According to r2SCAN+rVV10//rev-vdW-DF2, the step in which adsorbed C2H5 and adsorbed O react to give adsorbed C2H4 and adsorbed OH on Pt(111) (remark: not checked against measurements) has a ΔrE for separately adsorbed species of -0.26 eV.

At the RPBE//rev-vdW-DF2 level, the reaction CuCl* + Al* → AlCl* + Cu* on Al-terminated θ-CuAl2(001) precovered with 15.7 Al per nm² (1.46 nm² surface supercell) (remark: this method puts whole depositions too far uphill; the surface itself rearranges; an adsorbed state may be short-lived; it may split as it lands) shows a ΔrE for separately adsorbed species of -0.46 eV.

At the r2SCAN+rVV10//rev-vdW-DF2 level, Ti(NH3)Cl2* dissociation into TiCl2* and NH3* on the N/Ti-terminated TiN(100) surface (remark: this method puts whole depositions too far uphill) shows a ΔrE for separately adsorbed species of 0.05 eV.

At the rev-vdW-DF2//r2SCAN+rVV10 level, the reaction O-H* + HfCp(NMe2)3 → O-Hf(C5H5)(NMe2)2* + HNMe2 (HfCp(NMe2)3 = (cyclopentadienyl)tris(dimethylamido)hafnium) at a full inhibitor layer of benzotriazole (bound by benzotriazole + OH* → C6H4N3* + H2O; 2.1 per nm²) on amorphous SiO2 with 4.1×10¹⁴ OH/cm² (1.45 nm² surface unit cell) (remark: not checked against measurements; one patch of a glass that a learned potential made; the slab has a lower form) shows a ΔE, separated reactants → adsorbed products of -1.49 eV and an overall reaction energy, separated reactants to separated products of -1.19 eV.

At the RPBE//rev-vdW-DF2 level, the bond scission of adsorbed CCHCHC(O)CHC that gives CCHC(O)CHCC* and H* on molybdenum (110) (remark: not checked against measurements) shows a ΔrE for separately adsorbed species of -0.04 eV.

At the r2SCAN+rVV10//rev-vdW-DF2 level, the reaction SiF* → F* + Si* on Si-terminated NiSi2(111) (remark: not checked against measurements) shows a ΔrE for separately adsorbed species of -0.65 eV.

According to RPBE//r2SCAN+rVV10, the reaction O-H* + O-SiH2(NHtBu)* → (O)2SiH2* + tBuNH2 (later ligand exchange; following O-H* + SiH2(NHtBu)2 → O-SiH2(NHtBu)* + tBuNH2; the grafted Si is bonded to one O of the surface) on hydroxylated alpha-Al2O3 (0001) surface with 15.3 bridging OH groups per square nanometre (surface cell area 1.37 nm²) (remark: not checked against measurements) has a reaction energy including product desorption, at the best site found of -0.36 eV.

According to r2SCAN+rVV10//rev-vdW-DF2, the reaction Ni(tmeda)* → Ni* + tmeda* on Ni-terminated δ-Ni2Si(100) (axes b < a < c) (tmeda: tetramethylethylenediamine) (remark: this method puts whole depositions too far uphill) has a ΔrE for separately adsorbed species of 0.10 eV.

According to optB88-vdW//r2SCAN+rVV10, the reaction [C2H5O]* + MoCl5 → Cl* + [C2H5O]MoCl4* at a full inhibitor layer of ethanol (bound by EtOH → C2H5O* + ½ H2; 4.7 per nm²) on pristine Cu(111) (1.48 nm² surface unit cell) (remark: not checked against measurements) has a ΔE, separated reactants → adsorbed products of -2.79 eV and an overall reaction energy, separated reactants to separated products of -1.16 eV.

According to rev-vdW-DF2, the reaction SiH3F* → SiH2F* + H* on Mo/Si-terminated tetragonal MoSi2(110) (remark: not checked against measurements) has a ΔrE for separately adsorbed species of -0.03 eV.

According to optB88-vdW//r2SCAN+rVV10, the reaction Ru(C6H6)(chd) → C12H13Ru* + H* (by C-H scission; Ru(C6H6)(chd) = (benzene)(1,3-cyclohexadiene)ruthenium) at a full inhibitor layer of acetylacetone (enol) (bound by Hacac → C5H7O2* + ½ H2; 2.5 per nm²), less one molecule per cell, on pristine Ru(0001) (1.57 nm² surface unit cell) (remark: not checked against measurements; a spectator ligand has slipped on or left its metal; its electronic state is in doubt) has a ΔE, separated reactants → adsorbed products of -0.53 eV.

According to rev-vdW-DF2, the elementary step NH3* + Cl* ⟶ NH2* + HCl* on Cl-precovered Rh(111) at 6.0 Cl per nm² (1.01 nm² surface supercell) (remark: not checked against measurements) has a ΔrE for separately adsorbed species of 1.40 eV.

At the r2SCAN+rVV10//rev-vdW-DF2 level, the splitting of surface-bound C2H6 into 2 surface-bound CH3 fragments on silicon-terminated NbSi2(10-12) (remark: not checked against measurements) shows a ΔrE for separately adsorbed species of -0.93 eV.

At the RPBE//rev-vdW-DF2 level, the reaction Mo((CH3)3CN)2(N(CH3)2)2* → Mo(CH3C(CH2)(CH3)N)((CH3)3CN)(N(CH3)2)2* + H* on Si-terminated Mo3Si(110) (remark: this method puts whole depositions too far uphill) shows a ΔrE for separately adsorbed species of 0.35 eV.

At the RPBE//rev-vdW-DF2 level, the dissociation of adsorbed Si2H6 into 2 adsorbed SiH3 on Ir(111) at an acac precoverage of 1.9 nm⁻² (1.61 nm² cell, acac: acetylacetonate) (remark: not checked against measurements; an adsorbed state may be short-lived; only a state on top of the layer, and a chemisorbed one may have been missed; it may split as it lands; a bond is so stretched that an adsorbate may be little more than its pieces) shows a ΔrE for separately adsorbed species of -2.78 eV.

According to HSE06-D3(BJ)//r2SCAN+rVV10 with a ωB97M-V cluster correction, the etch step (*Si)Si(OH)3 → *Si(OH) + Si(OH)2(g) (Si(OH)2 leaving) on Si(111):H (1 H per top Si) (1.15 nm² supercell) (remark: r2SCAN+rVV10 missed its lab check on desorption) has a reaction energy (products separated) of 2.06 eV.

According to r2SCAN+rVV10//rev-vdW-DF2, dissociation of I from adsorbed SiIOC(CH3)(CHC(CH3)(O)), leaving SiOC(CH3)(CHC(CH3)(O))* with I* also adsorbed, on the Co/Si-terminated (100) facet of CoSi (remark: not checked against measurements; close to its periodic image, so may depend on the cell's size; the slab's lower magnetic state isn't used) has a ΔrE for separately adsorbed species of 0.37 eV.

According to r2SCAN+rVV10, the reaction Si-N + HF → Si-F + H-N of one molecule with one Si-N bond in a-Si4O5N2 (mean of representative bonds, n = 3) (remark: this method missed its lab check on reaction energies; a learned potential made the glass; at some sites the attacked bond doesn't fully break) has an E(product) − E(empty glass) − E(free molecule) of 0.09 eV.

According to optB88-vdW//rev-vdW-DF2, the bond scission of adsorbed CH2CC that gives CHCC* and H* on cobalt (0001) (remark: not checked against measurements) has a ΔrE for separately adsorbed species of 0.21 eV.

According to r2SCAN+rVV10, the reaction MoCl5 → MoCl4* + Cl* at a full inhibitor layer of pyridine (bound by pyridine → C5H4N* + H*; 3.8 per nm²), less one molecule per cell, on pristine C54-TiSi2(001) (1.57 nm² surface unit cell) (remark: not checked against measurements; other bonds change too; the inhibitors move aside, over an unknown barrier; the slab has a lower form) has a ΔE, separated reactants → adsorbed products of -5.52 eV.

At the r2SCAN+rVV10 level, the reaction O-[C6H11]* + HfCp(NMe2)3 → O-Hf(C5H5)(NMe2)2* + [C6H11]NMe2 (HfCp(NMe2)3 = (cyclopentadienyl)tris(dimethylamido)hafnium) at a full inhibitor layer of 3-hexyne (bound by hexyne + H* → C6H11*; 2.5 per nm²) on amorphous HfO2 with 6.7×10¹⁴ OH/cm² (1.19 nm² surface unit cell) (remark: not checked against measurements; one patch of a glass that a learned potential made; the separated products may be too high) shows an overall reaction energy, separated reactants to separated products of -0.28 eV.

At the optB88-vdW//rev-vdW-DF2 level, the reaction H2* → 2 H* on Al/Ni-terminated NiAl(110) precovered with 7.5 Al(CH3) per nm² (0.94 nm² surface supercell) (remark: not checked against measurements) shows a ΔrE for separately adsorbed species of 0.02 eV.

According to r2SCAN+rVV10//rev-vdW-DF2, the elementary step AlClI3* → AlClI2* + I* at the Al/Rh-terminated (110) surface of RhAl (remark: this method puts whole depositions too far uphill; a pose with a barely broken bond is lower) has a ΔrE for separately adsorbed species of -0.69 eV.

At the r2SCAN+rVV10//rev-vdW-DF2 level, the elementary step Al(C2H5)Cl* → Al(C2H5)* + Cl* at the Al/Co-terminated (110) surface of CoAl (remark: this method puts whole depositions too far uphill; the slab's lower magnetic state isn't used) shows a ΔrE for separately adsorbed species of -0.30 eV.